crystal; symmetry; method; result
tetragonal Zr2MoPt; No. 123; r2SCAN; "Mo NQCC (absolute value) 3.91 MHz; highest-frequency Mo NQR line 1.17 MHz"
Sr2CaPN; P4/mmm; r2SCAN; "Ca NQCC (absolute value) 12.6 MHz; highest-frequency Ca NQR line 2.69 MHz; principal EFG component V_zz at the P site -2.66 ×10²¹ V/m²; EFG asymmetry parameter η at the P site 0.00; principal EFG component V_zz at the N site 0.42 ×10²¹ V/m²; EFG asymmetry parameter η at the N site 0.00"
rhombohedral Ta2MnCo3; No. 166; r2SCAN; "Mn NQCC (absolute value) 13.9 MHz; highest-frequency Mn NQR line 4.17 MHz; principal EFG component V_zz at the Co site 2.78 ×10²¹ V/m²; EFG asymmetry parameter η at the Co site 0.53; Co NQCC (absolute value) 28.2 MHz; highest-frequency Co NQR line 5.87 MHz"
tetragonal BiNiRhO6; No. 102; r2SCAN+U; "Ni NQCC (absolute value) 4.42 MHz; highest-frequency Ni NQR line 2.25 MHz; principal EFG component V_zz at the Rh site 12.4 ×10²¹ V/m²; EFG asymmetry parameter η at the Rh site 0.03"